First-principles data

PBEsol ΔSCF on r2SCAN+rVV10 geometries predicts that a surface Si atom (bonded to 3 Si, and to Ta of the adsorbate; 0.2 Å below the adsorbate-free surface's top heavy atom) beside intact adsorbed Ta(NtBu)(NEt2)3 on bare Si(100), with buckled dimers (p(2×2)) (coverage 0.42 per nm²) (remark: its lab check passed, but had no case like this; at best metastable, as a reacted form is lower) has a Si 2p3/2 core ionization energy (relative to the vacuum level of the surface with no adsorbate, calibrated using one experimental peak) of 103.79 eV and a Si 2p3/2 relative binding energy (substrate line set to zero) of -0.55 eV.